{"compound": "orthorhombic calcium bromide (0 0 1) surface", "system": "film 10.8 angstroms in thickness", "method": "optB86b-vdW", "E_vac − E_CBM [eV]": 2.36}